DFT (LDA) gives polar orthorhombic (Pca21) ZrO2 with Ti on 6.25% of the cation sites ((111) film with εxx = εyy = +1% in the film plane, one Zr30Ti2O64 SQS supercell, homogeneous reversal via space group Pbcm, O atoms traversing the cation planes) (remark: not checked against measurements) an activation barrier for ferroelectric switching of 132.1 meV per formula unit, a relative energy of the reversed state (initial state = 0, dopants not redistributed) of 1.9 meV per formula unit and a Ps = ΔP/2 along the c axis of 68.7 μC cm⁻².
DFT-PBEsol predicts that wurtzite Al0.75Sc0.25N alloyed with Ga at 8.33% of the cation sites (biaxially strained (0%) (0001) film, single Al32Sc12Ga4N48 SQS, coherent polarization reversal through the layered hexagonal phase) (remark: not checked against measurements) has an activation barrier for ferroelectric switching of 267.4 meV per formula unit and a relative energy of the reversed state (initial state = 0, dopants not redistributed) of 4.5 meV per formula unit.
DFT-r2SCAN gives polar orthorhombic (Pca21) Hf0.5Zr0.5O2 with Ti on 6.25% of the cation sites ((111) film at -3% biaxial strain, one quasi-random Hf15Zr15Ti2O64 cell, uniform polarization reversal with oxygen crossing the cation planes, through Pbcm) (remark: not checked against measurements) an activation barrier for ferroelectric switching of 118.0 meV per formula unit, a relative energy of the reversed state (initial state = 0, dopants not redistributed) of -4.2 meV per formula unit and a Ps = ΔP/2 along the c axis of 67.1 μC cm⁻².
DFT-r2SCAN predicts that Sc- and Nb-codoped o-HfO2 (Pca2₁), Sc at 12.5% and Nb at 12.5% of the cation sublattice (cell relaxed to zero stress, single Hf24Sc4Nb4O64 SQS, all units switched together via the tetragonal structure) (remark: not checked against measurements) has an activation barrier for ferroelectric switching of 70.2 meV per formula unit, a relative energy of the reversed state (initial state = 0, dopants not redistributed) of -0.6 meV per formula unit and a Ps = ΔP/2 along the c axis of 52.9 μC cm⁻².
DFT-r2SCAN predicts that polar orthorhombic (Pca21) ZrO2 with Lu on 3.12% of the cation sites and Nb on 3.12% of the cation sites (stress-free, one quasi-random Zr30LuNbO64 cell, uniform polarization reversal with the polar and spacer layers swapping roles) (remark: not checked against measurements; another path to the same state is lower) has an activation barrier for ferroelectric switching of 73.6 meV per formula unit.
r2SCAN+rVV10 gives Ga- and Ta-codoped o-ZrO2 (Pca2₁), Ga at 6.25% and Ta at 6.25% of the cation sublattice (cell relaxed to zero stress, single Zr28Ga2Ta2O64 SQS, all units switched together via the tetragonal structure) (remark: not checked against measurements) an activation barrier for ferroelectric switching of 23.7 meV per formula unit, a relative energy of the reversed state (initial state = 0, dopants not redistributed) of 2.4 meV per formula unit and a Ps = ΔP/2 along the c axis of 48.6 μC cm⁻².
HSE06 on r2SCAN+rVV10 geometries predicts that polar orthorhombic (Pca21) HfO2 with Ti on 3.12% of the cation sites (zero stress, one Hf31TiO64 SQS supercell, coherent switching, oxygen moving across the cation planes, Pbcm pathway) (remark: not checked against measurements) has an activation barrier for ferroelectric switching of 190.9 meV per formula unit.
DFT-r2SCAN predicts that wurtzite GaN alloyed with Mg and Nb at 16.7% and 8.33% of the cation sites, respectively (no applied stress, one quasirandom Ga36Mg8Nb4N48 supercell, lowest-energy route found for polarity inversion of 48 f.u., path unconstrained) (remark: not checked against measurements) has an activation barrier for ferroelectric switching of 95.6 meV per formula unit.